Calculated properties

When Ga substituting for Au in PdAuO2 (P63/mmc) (1 in 8) is calculated with BLYP, the DOS within ~0.4 eV of EF is 0.553 states/eV per atom.
We ran optB88-vdW on IrS2 (Pa-3) and found that its DOS within ~0.4 eV of EF is 0.689 states/eV per atom.
We ran DFT (PBEsol) on CuPt-type PdAg and found that its DOS within ~0.4 eV of EF is 0.494 states/eV per atom.
We ran r2SCAN+SOC on BaIrRhGa5 (C2/m) and found that its DOS within ~0.4 eV of EF is 0.418 states/eV per atom.
When U2Ir2Sn (P4/mbm) is calculated with HSE06 hybrid DFT, the DOS within ~0.4 eV of EF is 0.558 states/eV per atom, the DOS spin polarization near EF is 23.89 % and the maximum site-projected spin moment is 1.901 μB.
When W substituting for Sc (12-fold site) in Sc5Pd4Si6 (C2/m) (1 in 10) is calculated with DFT (PBEsol), the DOS within ~0.4 eV of EF is 0.405 states/eV per atom.
When Ti2Mo2Ru (I4/mmm) is calculated with DFT (PBEsol), the DOS within ~0.4 eV of EF is 0.539 states/eV per atom.
We ran HSE06 hybrid DFT on NbNiSi (Pnma) and found that its DOS within ~0.4 eV of EF is 0.415 states/eV per atom.
When an Al_Ga center in Ta2MoGa (P4/mmm) (1 out of 8) is calculated with r2SCAN meta-GGA, the DOS within ~0.4 eV of EF is 0.530 states/eV per atom.
When a Pb_Sb center (site 1 of 2) in Ca8Sb5Te (I-4) (1 out of 10) is calculated with LAK (remark: doubtful: the average over energy may be far from the value at the Fermi level itself, and can even change the other way), the DOS within ~0.4 eV of EF is 0.319 states/eV per atom.
When As substituting for Si (6-fold site) in Nb10Si7 (P-31m) (1 in 14) is calculated with HISS, the DOS within ~0.4 eV of EF is 0.371 states/eV per atom.
We ran DFT (PBEsol) on a V_Ag^× center in AuAg4In7 (Amm2) (24-site supercell) and found that its DOS within ~0.4 eV of EF is 0.391 states/eV per atom.
When a Ga_Si center (site 3 of 3) in Sr2Pd3ZnSi4 (C222) (1 out of 12) is calculated with HSE06 hybrid DFT, the DOS within ~0.4 eV of EF is 0.329 states/eV per atom.
When Pb substituting for Sn in Ba2Ir2BSn2 (C2/m) (1 in 8) is calculated with HISS, the DOS within ~0.4 eV of EF is 0.287 states/eV per atom.
We ran optPBE-vdW on a V_C^× center in NbMo3C2N2 (P-6m2) (32-site supercell) and found that its DOS within ~0.4 eV of EF is 0.346 states/eV per atom.
We ran DFT (PBEsol) on a Fe_Mn center (next to 8 Mn) in Mn3Co (Fm-3m) (1 out of 24) (remark: doubtful) and found that its DOS within ~0.4 eV of EF is 1.188 states/eV per atom, its DOS spin polarization near EF is 32.44 %, its total spin moment ms of the cell is 46.08 μB and its maximum site-projected spin moment is 2.544 μB.
When Pb substituting for Al (14-fold site) in CaCu4Al8 (C2/m) (1 in 16) is calculated with DFT-LDA, the DOS within ~0.4 eV of EF is 0.260 states/eV per atom.
When CrIr5 (Amm2) is calculated with DFT (PBEsol), the DOS within ~0.4 eV of EF is 0.901 states/eV per atom.
We ran r2SCAN meta-GGA on Pt substituting for V (12-fold site) in V5Se4 (I4/m) (1 in 15) and found that its DOS within ~0.4 eV of EF is 0.705 states/eV per atom.
We ran DFT (PBEsol) on a neutral Pd-on-Sb antisite (4-fold site) in Ba2MgPd4Sb3 (P-4m2) (30-atom cell) and found that its DOS within ~0.4 eV of EF is 0.523 states/eV per atom.
We ran DFT (PBEsol) on Zn substituting for Mg in Mg4Rh7As6 (Im-3m) (1 in 8) and found that its DOS within ~0.4 eV of EF is 0.353 states/eV per atom.
When an In_Zn center in AgZn2MnS4 (I-42m) (1 out of 8) is calculated with r2SCAN meta-GGA, the DOS within ~0.4 eV of EF is 0.272 states/eV per atom, the DOS spin polarization near EF is 95.17 %, the total spin moment ms of the cell is 17 μB and the maximum site-projected spin moment is 4.068 μB.
When Sr2Au4AgSn3 (P-4m2) is calculated with r2SCAN+SOC, the DOS within ~0.4 eV of EF is 0.361 states/eV per atom.
We ran r2SCAN+SOC on a V_Hf^× center in HfZrNb2Sn2 (I4mm) (30-site supercell) and found that its DOS within ~0.4 eV of EF is 0.669 states/eV per atom.
When Hf substituting for Y (next to 2 C and 1 N) in Y8C3N (R-3m) (3.12% Hf) is calculated with r2SCAN meta-GGA, the DOS within ~0.4 eV of EF is 0.698 states/eV per atom.
We ran DFT (PBEsol) on Co substituting for Mo in γ-MoC (P-6m2) (1 in 18) and found that its DOS within ~0.4 eV of EF is 0.284 states/eV per atom.
We ran r2SCAN meta-GGA on AlBi2Se4 (Pbam) and found that its DOS within ~0.4 eV of EF is 0.344 states/eV per atom.
We ran HSE06 hybrid DFT on a V_O^× center in Zr3TiO (Pm-3m) (35-site supercell) and found that its DOS within ~0.4 eV of EF is 0.684 states/eV per atom.
We ran mBEEF on a V_Pd^× center in TiPdNiGa (F-43m) (32-site supercell) and found that its DOS within ~0.4 eV of EF is 0.729 states/eV per atom.
We ran HSE06 hybrid DFT on a neutral O interstitial in PdAu6Cu (P4/mmm) (32-atom cell) and found that its DOS within ~0.4 eV of EF is 0.238 states/eV per atom.
When a Ta_Nb center in L12 NbRu3 (1 out of 8) is calculated with DFT (PBEsol), the DOS within ~0.4 eV of EF is 1.090 states/eV per atom.
When a Ge_i^× center in Mn4GeS8 (R-3m) (26-site supercell) is calculated with DFT (PBEsol), the DOS within ~0.4 eV of EF is 0.558 states/eV per atom, the DOS spin polarization near EF is -37.12 %, the total spin moment ms of the cell is 21.04 μB and the maximum site-projected spin moment is 3.144 μB.